DFT results

Compound  Space group  System  Method  Lowest optical phonon frequency at Γ (imaginary shown as negative) [cm-1]
indium monotelluride  -  two-dimensional crystal  GGA-PBE  31.52
Ag2AlPd  #216  -  PET-MAD-S 1.6 (machine-learned potential)  121.3